DFT results

Rh$_{4}$Co (#87) | PBEsol+DMFT | largest lasting moment of a d shell in the paramagnet: 1.028 μB | largest instantaneous moment of a d shell: 1.766 μB | mass enhancement of the quasiparticles: 1.757